{"compound": "Na4MgWN4", "space_group": "I222", "method": "hybrid DFT (HSE06)", "magnetic moment per atom [μB per atom]": 0.00}
{"compound": "HfW₂O₆", "space_group": "P2₁/c, No. 14", "system": "(111̄) facet", "method": "DFT (r2SCAN)", "ΔE_ads of undissociated CH₄ at the r²SCAN level [eV]": -0.58}
{"compound": "ordered GeTe₀.₂₅Se₀.₇₅", "space_group": "R3m, No. 160", "system": "neutral v_Ge", "method": "r²SCAN+rVV10", "total magnetic moment change ΔM upon vacancy formation [μB]": 0.00}
{"compound": "CdIn2GeN4", "space_group": "I-42m", "method": "DD-r²SCANH with spin-orbit coupling", "calculated E_gap [eV]": 1.27}
{"compound": "Rb2GdScO4", "space_group": "Pnnm", "method": "hybrid DFT (HSE06)", "calculated smallest valence-to-conduction band separation at the same k-point [eV]": 4.98, "calculated energy gap including spin-orbit interaction [eV]": 4.96}
{"compound": "Dy₂O₃", "space_group": "Ia3̄, No. 206", "method": "hybrid DFT (HSE06)", "remark": "4f levels left out", "calculated smallest valence-to-conduction band separation at the same k-point [eV]": 5.50, "calculated energy gap including spin-orbit interaction [eV]": 5.46, "measured": "band gap 4.9 eV, band gap 5.0 eV"}
{"compound": "LiTi₃O₄", "space_group": "C2/m, No. 12", "method": "DFT (r2SCAN)", "remark": "the magnetic order is undecided", "largest site-resolved magnetic moment [μB]": 0.25, "μ0M [T]": 0.00, "magnitude of the spin polarisation of the Fermi-level density of states [%]": 0.00, "energy gain of the FM state over the most stable alternative spin configuration [meV per magnetic atom]": -1}
{"compound": "CaCr₆Te₁₃O₃₆", "space_group": "P3, No. 143", "method": "DFT (r2SCAN)", "E_form [eV atom⁻¹]": -1.47}
{"compound": "Li₈Ag₃₂AuF₃₉", "space_group": "P4, No. 75", "method": "hybrid DFT (HSE06)", "calculated E_gap [eV]": 1.03}
{"compound": "CaNi₇O₁₄", "space_group": "P3̄, No. 147", "method": "r²SCAN+U+rVV10", "volume [Å^3/atom]": 11.6}
{"compound": "Li4TiO4", "space_group": "Cmcm", "method": "r²SCAN+rVV10", "volume [Å^3/atom]": 9.8}
{"compound": "Ca₂AgZn₃As₄", "space_group": "P3̄m1, No. 164", "system": "element: Ca", "method": "r²SCAN, initial state alone", "mean initial-state Ca 2p3/2 core-level binding energy [eV]": 344.53, "range of initial-state Ca 2p3/2 binding energies across sites [eV]": 0.38}
{"compound": "Zr₅Pt₄Si", "space_group": "Cmcm, No. 63", "method": "a learned potential, on a structure that the potential relaxed and DFT didn't", "V_MLIP (MLIP-relaxed geometry, not DFT-relaxed) [Å^3/atom]": 18.66, "formation energy from a machine-learning potential on its own relaxed structure without DFT relaxation [eV atom⁻¹]": -1.022, "MLIP energy above competing phases (MLIP-relaxed structure, no DFT relaxation) [meV/atom]": 61}
{"compound": "ordered MgHf₀.₂₅Ti₀.₇₅N₂", "space_group": "C2/m, No. 12", "method": "r²SCAN+rVV10", "E_form [eV atom⁻¹]": -1.64}
{"compound": "ScZr₅ZnSb", "space_group": "C2, No. 5", "method": "r²SCAN+rVV10", "E_form [eV atom⁻¹]": -0.34}
{"compound": "Tm₅Te₈", "space_group": "R3̄m, No. 166", "system": "neutral v_Te", "method": "r²SCAN+rVV10", "remark": "4f moments left out", "total magnetic moment change ΔM upon vacancy formation [μB]": 0.00}
{"compound": "Ba₂ScWO₅N", "space_group": "I4mm, No. 107", "method": "TASK", "calculated energy difference ΔEg between the smallest direct and fundamental band gaps in TASK [eV]": 0.03}
{"compound": "Ni₅Ga₂Al", "space_group": "Cmmm, No. 65", "system": "(001) facet, treated as non-magnetic", "method": "DFT (r2SCAN)", "surface formation energy [J/m2]": 2.10}
{"compound": "ZnSiAs₂", "space_group": "P4̄2c, No. 112", "system": "(100) facet", "method": "DFT (r2SCAN)", "surface formation energy [J/m2]": 0.91}
{"compound": "CuTcO4", "space_group": "Pna21", "system": "(111) surface", "method": "r²SCAN+U+rVV10", "surface formation energy [J/m2]": 0.35}
{"compound": "Cu8Cd7PdAl8S24", "space_group": "Cm", "method": "r²SCANh", "volume [Å^3/atom]": 20.3}
{"compound": "LiSiAsSe", "space_group": "Pca2₁, No. 29", "method": "r²SCAN+rVV10", "density [g/cc]": 3.57, "formation energy with respect to competing phases [meV/atom]": 32, "E_coh [eV atom⁻¹]": 3.72}
{"compound": "Al₆AsP₅", "space_group": "P31m, No. 157", "method": "r²SCAN+rVV10", "E_form [eV atom⁻¹]": -0.70}
{"compound": "La₂ZrS₅", "space_group": "Pnma, No. 62", "system": "neutral v_S, S-rich growth conditions", "method": "r²SCAN+rVV10", "E_f [eV]": 3.51}